Computed values

Formula	Space group	System	Method	Result
As1 Ca1 P1 Zn2	#156	carriers: holes	PBEsol, with HSE06's band energies	mobility of holes along the most favourable axis, computed using full matrix elements 330 cm2/V·s; μ_h ⊥ c (tetragonal, trigonal or hexagonal) 330 cm2/V·s; c-axis hole mobility (tetragonal, trigonal or hexagonal crystal) 130 cm2/V·s; hole weighted mobility μ_w (mobility × DOS mass^(3/2)) 46 cm2/V·s; momentum relaxation time τ_m for holes 50 fs; magnitude of the Seebeck coefficient at a hole concentration of 10¹⁸ cm⁻³ in that model 320 uV/K
H1 Se1 Y1	#194	carriers: holes	PBEsol, with HSE06's band energies	mobility of holes along the most favourable axis, computed using full matrix elements 290 cm2/V·s; μ_h ⊥ c (tetragonal, trigonal or hexagonal) 290 cm2/V·s; c-axis hole mobility (tetragonal, trigonal or hexagonal crystal) 69 cm2/V·s; hole weighted mobility μ_w (mobility × DOS mass^(3/2)) 53 cm2/V·s; momentum relaxation time τ_m for holes 34 fs; magnitude of the Seebeck coefficient at a hole concentration of 10¹⁸ cm⁻³ in that model 350 uV/K
4H-PbI2	P63mc	carriers: holes	PBEsol, with HSE06's band energies	mobility of holes along the most favourable axis, computed using full matrix elements 24 cm2/V·s; hole mobility μ_h in the ab plane 23 cm2/V·s; c-axis hole mobility (tetragonal, trigonal or hexagonal crystal) 24 cm2/V·s; hole weighted mobility μ_w (mobility × DOS mass^(3/2)) 10 cm2/V·s; momentum relaxation time τ_m for holes 9 fs; magnitude of the Seebeck coefficient at a hole concentration of 10¹⁸ cm⁻³ in that model 420 uV/K
AuCl	Cmme	carriers: holes	PBEsol, with HSE06's band energies	mobility of holes along the most favourable axis, computed using full matrix elements 92 cm2/V·s; hole weighted mobility μ_w (mobility × DOS mass^(3/2)) 110 cm2/V·s; momentum relaxation time τ_m for holes 20 fs; magnitude of the Seebeck coefficient at a hole concentration of 10¹⁸ cm⁻³ in that model 540 uV/K; acoustic-phonon contribution to the hole resistivity, to the nearest 5% 5 %; density of states effective mass m*_d of holes from HSE06 bands 1.67 m_0
Be1 Te1	#216	carriers: holes	PBEsol, with HSE06's band energies	mobility of holes along the most favourable axis, computed using full matrix elements 520 cm2/V·s; hole weighted mobility μ_w (mobility × DOS mass^(3/2)) 260 cm2/V·s; momentum relaxation time τ_m for holes 120 fs; magnitude of the Seebeck coefficient at a hole concentration of 10¹⁸ cm⁻³ in that model 380 uV/K; acoustic-phonon contribution to the hole resistivity, to the nearest 5% 30 %; density of states effective mass m*_d of holes from HSE06 bands 0.64 m_0
NaBiSe2	R-3m	carriers: holes	PBEsol, with HSE06's band energies	mobility of holes along the most favourable axis, computed using full matrix elements 11 cm2/V·s; μ_h ⊥ c (tetragonal, trigonal or hexagonal) 11 cm2/V·s; c-axis hole mobility (tetragonal, trigonal or hexagonal crystal) 6 cm2/V·s; hole weighted mobility μ_w 120 cm2/V·s; momentum relaxation time τ_m for holes 6 fs; magnitude of the Seebeck coefficient at a hole concentration of 10¹⁸ cm⁻³ in that model 670 uV/K